Calculations on Ag2AsOF5 (Imm2, orthorhombic) with r²SCAN+D3(BJ) yield an average electronic part of the relative permittivity of 2.374 and a directionally averaged long-wavelength refractive index of 1.541.
Calculations on GeS2 (Pna21) (on the lattice of SiS2) with r²SCAN+D3(BJ) yield an average electronic part of the relative permittivity of 5.866 and a directionally averaged long-wavelength refractive index of 2.422. Experimentally, unstrained GeS2 (amorphous) has a refractive index of 2.1635 (at 532 nm).
With r²SCAN, we obtain for RbCsAg3AuSb2 (Cm, monoclinic) (remark: doubtful) an average electronic part of the relative permittivity of 9.632 and a directionally averaged long-wavelength refractive index of 3.103.
With r²SCAN, we obtain for Mg2HgZnTe3S (Cm, monoclinic) an average electronic part of the relative permittivity of 6.738 and a directionally averaged long-wavelength refractive index of 2.596.
With r²SCAN, we obtain for ordered ZnS0.75Te0.25 (Cm, monoclinic) an average electronic part of the relative permittivity of 6.030 and a directionally averaged long-wavelength refractive index of 2.456.
Calculations on Rb2TlInTe2 (Pm, monoclinic) with r²SCAN yield an average electronic part of the relative permittivity of 6.256 and a directionally averaged long-wavelength refractive index of 2.501.
With GGA-PBEsol, we obtain for Ca2Ge2TeSe3 (Pm) an average electronic part of the relative permittivity of 11.55 and a directionally averaged long-wavelength refractive index of 3.398.
With GGA-PBEsol, we obtain for MgNa2SnSSe3 (Cm, monoclinic) (remark: doubtful) an average electronic part of the relative permittivity of 4.677 and a directionally averaged long-wavelength refractive index of 2.163.
Calculations on BeSiAs2 (Pna2_1, orthorhombic) with GGA-PBEsol (remark: doubtful) yield an average electronic part of the relative permittivity of 10.85 and a directionally averaged long-wavelength refractive index of 3.294.
With r²SCAN, we obtain for K6Au4BrCl (I4/mmm, tetragonal) (remark: doubtful) an average electronic part of the relative permittivity of 4.812 and a directionally averaged long-wavelength refractive index of 2.194.
Calculations on Fr2K2OI2 (I4/mmm, tetragonal) with LDA (remark: doubtful) yield an average electronic part of the relative permittivity of 3.350 and a directionally averaged long-wavelength refractive index of 1.830.
With GGA-PBEsol, we obtain for ordered Cd0.2Zn0.8Te (R3m, rhombohedral) (remark: doubtful) an average electronic part of the relative permittivity of 8.980 and a directionally averaged long-wavelength refractive index of 2.997.
With GGA-PBEsol, we obtain for B1 MgTe (at 2 GPa) an average electronic part of the relative permittivity of 9.098, a lattice thermal conductivity at 300 K, averaged over x, y and z of 7.885 W/m-K, a lattice thermal conductivity (κxx + κyy + κzz)/3 at 300 K with one isotope per element of 8.107 W/m-K, a directionally averaged long-wavelength refractive index of 3.016 and a birefringence (ne − no) of 0.000.
With GGA-PBEsol, we obtain for SrGaAlS4 (P4/nbm, tetragonal) an average electronic part of the relative permittivity of 5.132, a directionally averaged long-wavelength refractive index of 2.265 and a birefringence (ne − no) of 0.164.
With r²SCAN+D3(BJ)-ATM, we obtain for YTeF (C2/m) (remark: doubtful) an average electronic part of the relative permittivity of 6.628 and a directionally averaged long-wavelength refractive index of 2.574.
Calculations on HgGaAlTe3Se (P1, triclinic) with r²SCAN+D3(BJ) (remark: doubtful) yield an average electronic part of the relative permittivity of 8.667 and a directionally averaged long-wavelength refractive index of 2.944.
With GGA-PBEsol, we obtain for SrCa2PbSe4 (P2/m) an average electronic part of the relative permittivity of 7.110 and a directionally averaged long-wavelength refractive index of 2.667.
With HLE16, we obtain for GaB2P3 (P3m1, trigonal) an average electronic part of the relative permittivity of 8.804 and a directionally averaged long-wavelength refractive index of 2.967.
Calculations on Rb2KNaPt2C4 (Cm, monoclinic) with GGA-PBEsol (remark: doubtful) yield an average electronic part of the relative permittivity of 8.901 and a directionally averaged long-wavelength refractive index of 2.983.
With GGA-PBEsol, we obtain for Rb2GeAs2 (Ibam, orthorhombic) (remark: doubtful) an average electronic part of the relative permittivity of 6.950 and a directionally averaged long-wavelength refractive index of 2.636.
Calculations on Sr2MgZr3N6 (C2/m, monoclinic) with GGA-PBEsol (remark: doubtful) yield an average electronic part of the relative permittivity of 10.45 and a directionally averaged long-wavelength refractive index of 3.232.
Calculations on CdZn3S3Se (R3m) with GGA-PBEsol (remark: doubtful) yield an average electronic part of the relative permittivity of 6.542 and a directionally averaged long-wavelength refractive index of 2.558.
With GGA-PBEsol, we obtain for Sr4Sb2O (I4mm, tetragonal) (-1.2% biaxial strain parallel to (001)) (remark: doubtful) an average electronic part of the relative permittivity of 8.743 and a directionally averaged long-wavelength refractive index of 2.957.
With r²SCAN, we obtain for FrPbF3 (Pm-3m) an average electronic part of the relative permittivity of 2.944, a directionally averaged long-wavelength refractive index of 1.716 and a birefringence (ne − no) of 0.000.
Calculations on Cs2TiBr4Cl2 (I4/mmm, tetragonal) with GGA-PBEsol yield an average electronic part of the relative permittivity of 3.833 and a directionally averaged long-wavelength refractive index of 1.958.
With LDA+U, we obtain for ordered Mg0.5Cd0.5S (I-42d, tetragonal) an average electronic part of the relative permittivity of 5.123, a directionally averaged long-wavelength refractive index of 2.263 and a birefringence (ne − no) of 0.004.
With GGA-PBEsol, we obtain for Ag2Al2STeSe2 (C2, monoclinic) (+1% biaxial strain in (001), no Poisson relaxation) (remark: doubtful) an average electronic part of the relative permittivity of 7.574 and a directionally averaged long-wavelength refractive index of 2.752.
With EV93, we obtain for Cd3SbClI2 (Pm, monoclinic) (remark: doubtful) an average electronic part of the relative permittivity of 5.248 and a directionally averaged long-wavelength refractive index of 2.291.
With GGA-PBEsol, we obtain for Ca2H3Br (P-3m1) (remark: doubtful: it relaxed to a cell whose proportions differ from the given one's by over 8%) an average electronic part of the relative permittivity of 5.178, a directionally averaged long-wavelength refractive index of 2.276 and a birefringence (ne − no) of -0.186.
With r²SCAN, we obtain for MgInAlSe2S2 (C2, monoclinic) an average electronic part of the relative permittivity of 4.897 and a directionally averaged long-wavelength refractive index of 2.213.
Calculations on AgH3NI (P2_1/m, monoclinic) with r²SCAN yield an average electronic part of the relative permittivity of 3.784 and a directionally averaged long-wavelength refractive index of 1.945.
Calculations on pyrite-type TiO2 (Pa-3, cubic) with GGA-PBEsol yield an average electronic part of the relative permittivity of 9.873, a directionally averaged long-wavelength refractive index of 3.142 and a birefringence (ne − no) of 0.000. In experiments on TiO2 (anatase, I41/amd), the refractive index is 2.534 (single crystal, at 589 nm, mean of principal indices). In experiments on TiO2 (rutile, P42/mnm), the electronic permittivity is 7.3 (square of refractive index) and the size of the birefringence is 0.287 (mean value).